Simulation summary

Compound; Space group; Case; Theory; Average nearest-neighbour interatomic distance [angstrom]; Mean Ti-site bond distance (CN = 4) [angstrom]
TiGe; F-43m; on the lattice of SnGe; PBEsol; 2.647; 2.647